DFT results

According to HSEsol, triclinic ordered Cs0.75Rb0.25Se3 (P1, no. 1) (remark: doubtful: it includes the strain energy of another functional's geometry) has a ΔH_mix relative to CsSe3 (P-1) and RbSe3 (P-1) of 0.793 meV/atom.